DFT results

Crystal  System  Functional  Remark  Result
clean (111) facet of Cu  reaction HfCp(NMe2)3 → C11H22HfN3* + H* (by C-H scission; HfCp(NMe2)3 = (cyclopentadienyl)tris(dimethylamido)hafnium) at a full inhibitor layer of benzenethiol (bound by PhSH → C6H5S* + ½ H2; 5.4 per nm²), less one molecule per cell,, 1.48 nm² cell, gas at 10 Pa  transition-state theory on optB88-vdW//r2SCAN+rVV10  not checked against measurements; a higher saddle may lie on the way; a product has no bond to the surface, and might desorb; a surface atom is drawn up, over an unknown barrier; an unconfirmed saddle; with estimated vibrations  log10 of the reverse rate constant in s⁻¹ (250 °C) 0.5
bare TiN(100)  reaction WF6 → WF5* + F* at a full inhibitor layer of butanethiol (bound by BuSH → C4H9S* + ½ H2; 5.6 per nm²), 1.78 nm² cell, gas at 10 Pa  transition-state theory on optB88-vdW//r2SCAN+rVV10  not checked against measurements; an unconfirmed saddle; other bonds change too; the inhibitors move aside, over an unknown barrier; the reference layer relaxed to a lower form; with estimated vibrations  log10 of the reverse rate constant in s⁻¹ (400 °C) 0.8